r2SCAN+rVV10 run on free-standing rutile (P42/mnm) SnO2(100) slab with 6 cation layers, p(2×1), both faces with 2 O replaced by 2 F apiece, per 30 Å² cell (remark: not checked against measurements) finished: ⟨q_Bader⟩ of cations in cation layer 1 (surface layer = 1, average of both faces) = 2.68 e, ⟨q_Bader⟩ of cations in cation layer 2 (surface layer = 1, average of both faces) = 2.60 e, ⟨q_Bader⟩ of cations in cation layer 3 (surface layer = 1, average of both faces) = 2.60 e
r2SCAN+rVV10 run on free-standing (101)-oriented film of polar orthorhombic HfO2 (Pmn21, 6 cation layers thick), indexed on a 3.4 × 5.1 × 3.8 Å cell, 2 H2O adsorbed on each face per 26 Å² cell, faces labelled by the as-cut polarization (remark: not checked against measurements; the film left that phase as it relaxed, and what it became depends on the search) finished: mean cation q_Bader (cation layer 1 from the +P face) = 2.66 e, mean cation q_Bader (cation layer 2 from the +P face) = 2.66 e, mean cation q_Bader (cation layer 3 from the +P face) = 2.66 e, mean cation q_Bader (cation layer 4 from the +P face) = 2.66 e, mean cation q_Bader (cation layer 5 from the +P face) = 2.66 e, mean cation q_Bader (cation layer 6 from the +P face) = 2.66 e
r2SCAN+rVV10 run on a free-standing (01-11) film of 6 cation layers cut from hexagonal (P-3m1) La2O3, indexed on a 3.9 × 3.9 × 6.1 Å cell, 2×1 cell, with 1 × (O replaced by 2 Cl) on each face per 55 Å² cell (remark: not checked against measurements) finished: ⟨q_Bader⟩ of cations in cation layer 1 (surface layer = 1, average of both faces) = 2.08 e, ⟨q_Bader⟩ of cations in cation layer 2 (surface layer = 1, average of both faces) = 2.08 e, ⟨q_Bader⟩ of cations in cation layer 3 (surface layer = 1, average of both faces) = 2.08 e
r2SCAN+rVV10 run on unsupported (0001) nanosheet of 6 cation layers taken from the wurtzite polymorph of GaN (P6_3mc), 2 H⁺ on the negative surface balanced by as many NH2⁻ on the positive surface, adsorbed in a 35 Å² (2×2) cell (remark: not checked against measurements) finished: mean cation q_Bader (cation layer 1 from the +P face) = 1.59 e, mean cation q_Bader (cation layer 2 from the +P face) = 1.61 e, mean cation q_Bader (cation layer 3 from the +P face) = 1.63 e, mean cation q_Bader (cation layer 4 from the +P face) = 1.63 e, mean cation q_Bader (cation layer 5 from the +P face) = 1.63 e, mean cation q_Bader (cation layer 6 from the +P face) = 1.64 e
r2SCAN+rVV10 run on unsupported (110) nanosheet comprising 8 cationic layers of m-Hf0.5Zr0.5O2 (P21/c), alternating Hf and Zr planes, 1 O per surface per 38 Å² cell replaced by 2 Cl each (remark: not checked against measurements) finished: cation Bader charge averaged over cation layer 1 (layer 1 at the face with the higher vacuum level) = 2.59 e, cation Bader charge averaged over cation layer 2 (layer 1 at the face with the higher vacuum level) = 2.65 e, cation Bader charge averaged over cation layer 3 (layer 1 at the face with the higher vacuum level) = 2.66 e, cation Bader charge averaged over cation layer 4 (layer 1 at the face with the higher vacuum level) = 2.66 e, cation Bader charge averaged over cation layer 5 (layer 1 at the face with the higher vacuum level) = 2.66 e, cation Bader charge averaged over cation layer 6 (layer 1 at the face with the higher vacuum level) = 2.66 e